First-principles data

## hydroxylated ($\bar{1}$11) surface of monoclinic HfO$_{2}$ with 2.3 terminal and 2.3 bridging OH groups per nm², surface Hf atom (bonded to 6 O, and to Cl of the adsorbate; 1.6 Å below the adsorbate-free surface's top heavy atom; one of 2 alike) beside the adsorbed product of the step O-H* + Si(nPr)Cl3 → O-Si(nPr)Cl2* + HCl, adsorbate coverage of 0.76 per nm²
PBEsol ΔSCF on r2SCAN+rVV10 geometries results
remark: its lab check passed, but had no case like this; the product may have lower forms; less sure for a transition metal in a compound
core-level Hf 4f7/2 binding-energy shift (relative to the substrate's own line): 0.20 eV

## α-cristobalite SiO$_{2}$(101) surface with 4.9 NH$_{2}$ groups per nm², Hf atom (in Cl3Hf; bonded to 3 Cl, and to 3 N of the surface) of the adsorbed product of the step N-H* + HfCl4 → N-HfCl3* + HCl, adsorbate coverage of 0.61 per nm²
HSE06 ΔSCF on r2SCAN+rVV10 geometries results
remark: not checked against measurements; one of several forms of this termination; the surface is metastable, as it has a lower form; the product may have lower forms; less sure for a transition metal in a compound
core-level Hf 4f7/2 binding-energy shift (relative to Hf bonded to 4 Cl in gaseous HfCl4): -3.20 eV